Computed values

r2SCAN+U+rVV10 predicts that Tl2CuHgCl6 in C2/m has a hull distance of 16 meV per atom, a mass density of 5.58 g/cm³ and a spin-orbit-corrected formation energy per atom of -0.888 eV/atom. r2SCAN+rVV10 shifted to the HSE06 gap gives Ba3 Na2 Pa1 S6 in C2/m a calculated onset energy in excess of the band gap Eg of 0.36 eV, an energy at which direct absorption first reaches 10 per micrometre of 4.39 eV, a direct optical absorption coefficient α at λ = 589 nm of 0.66 per μm and a theoretical maximum power conversion efficiency of a 0.5 μm thick solar cell from direct absorption of 13.8 %. r2SCAN+U predicts that Li2 Mn1 O4 Ti1 in I4̄m2 has an electron effective mass in the ab plane of 0.63 m_0. r2SCAN+rVV10 predicts that Ba2 Ca1 Ga1 Te5 in Cmc2₁ has an average Ba Bader charge of 1.40 e, an average Ca Bader charge of 1.46 e, an average Ga Bader charge of 0.64 e and an average Te Bader charge of -0.98 e. r2SCAN gives MgAg6Al6 in P6/mmm a mean atoms-in-molecules (AIM) basin volume for Mg of 6.8 Å³, a mean atoms-in-molecules (AIM) basin volume for Ag of 24.0 Å³ and a mean atoms-in-molecules (AIM) basin volume for Al of 12.1 Å³. r2SCAN predicts that Cu2 Sc6 Zn1 in Immm has a ρλ product along the least favorable axis of 46.4 ×10⁻¹⁶ Ω m². r2SCAN gives In2 Pd2 Sr1 in I4/mmm a DOS(EF) of 0.41 per eV per atom. r2SCAN+rVV10 gives Bi2 Sb1 Te3 in P3̄m1 a PDOS(EF) of bismuth 6s orbitals per eV per atom of Bi of 0.00, a PDOS(EF) of bismuth 6p orbitals per eV per atom of Bi of 0.023, a PDOS(EF) of antimony 5s orbitals per eV per atom of Sb of 0.003, a PDOS(EF) of antimony 5p orbitals per eV per atom of Sb of 0.021, a PDOS(EF) of tellurium 5s orbitals per eV per atom of Te of 0.003 and a PDOS(EF) of tellurium 5p orbitals per eV per atom of Te of 0.004. HSE06 predicts that C₁₄H₁₄B₂N₂NiO₈S₄ in P1̄ has a calculated band-gap energy of 2.31 eV. r2SCAN gives rhombohedral Cr₂S₃ a C15 of -5.7 GPa. r2SCAN predicts that Al2 Cu4 Hf1 Zr1 in P6̄m2 has a NN Cu–Al separation of 2.51 Å, a NN Hf–Cu separation of 2.68 Å and a NN Zr–Cu separation of 2.71 Å. r2SCAN+rVV10 predicts that Br4 Li1 Rb1 Zn1 in P2₁/m has a Rb 4p orbital occupancy per atom of 6.0, a Rb 4p-band center vs. VBM (occupied states) of -9.63 eV, a Zn 3d orbital occupancy per atom of 10, a Zn 3d-band center vs. VBM (occupied states) of -5.65 eV, a Br 4p orbital occupancy per atom of 5.7 and a Br 4p-band center vs. VBM (occupied states) of -1.53 eV. r2SCAN+rVV10 shifted to the HSE06 gap gives Br1 Cl2 Ir1 in C2/m a zero-frequency electronic refractive index of 2.26, a high-frequency dielectric constant ε∞ of 5.10, an index of refraction at 589 nm of 2.37, a long-wavelength birefringence of 0.216, a birefringence at a wavelength of 589 nm of 0.264 and an Abbe number (νd) of 13. r2SCAN predicts that ordered Ba₀.₅Sr₀.₅Ge in Pmc2₁ has an absorption cross section per unit volume of a small sphere in water from 400 to 700 nm of 11 μm²/μm³ and an absorption cross section per unit volume of a small sphere in water from 700 to 1350 nm of 4.3 μm²/μm³. r2SCAN+U+rVV10 gives Cl6 Cs1 Mn1 Na1 in P312 a net magnetization of 0.12 T. r2SCAN gives Al2 Ni1 Zr1 in R3̄m a DOS(EF) of 0.46 per eV per atom. r2SCAN gives Al1 B1 Ni3 Y1 in P6/mmm an E_f of -0.60 eV/atom. r2SCAN gives Au2GeBi in Pmmn an absorption cross section per unit volume of a small sphere in water from 400 to 700 nm of 15 μm²/μm³ and an absorption cross section per unit volume of a small sphere in water from 700 to 1350 nm of 3.2 μm²/μm³. r2SCAN+rVV10 predicts that Fe1 Nb2 Se10 V1 in Pm has a mean atoms-in-molecules (AIM) basin volume for Fe of 10.9 Å³, a mean atoms-in-molecules (AIM) basin volume for Nb of 12.7 Å³, a mean atoms-in-molecules (AIM) basin volume for V of 10.1 Å³ and a mean atoms-in-molecules (AIM) basin volume for Se of 25.7 Å³. r2SCAN+rVV10 predicts that C₂₀H₂₀Br₄I₂N₄ in P1̄ has an energy separation between the two highest valence bands of 0.24 eV. r2SCAN predicts that HgCd3O4 in Pmn21 has a C44 of 15.2 GPa, a C55 of 15.2 GPa and a C66 of 9.4 GPa. r2SCAN predicts that BaSrTaN3 in C2/c has an atomic volume of 17.6 Å³/atom. r2SCAN predicts that In3 Pd4 Sc2 in P3̄m1 has an electric field gradient Vzz at Sc of 0.84 ×10²¹ V/m², a η of the EFG at Sc of 0.00, an absolute value of eQV_zz/h at the scandium nucleus of 4.45 MHz and a highest ν_NQR(Sc) of 0.954 MHz. r2SCAN gives Al1 Sc2 in P6₃/mmc a net magnetization of 0.14 T and a P(EF) of 54 %.